Calculated properties

Calculations on rhombohedral Hf2 N2 Zr1 in R-3m with r²SCAN+rVV10 yield a volume of 14 Å³/atom.

With GGA-PBEsol, we obtain for TiNbPtAl5 in Pmm2 a volume of 15 Å³/atom.

Calculations on tetragonal Hf1 Ni2 Si2 in I4/mmm with MACE-MPA-0 (machine-learned potential) yield a volume of 14 Å³/atom.

Calculations on La2NiSn3 in Pmm2 with HSE yield a volume of 27 Å³/atom.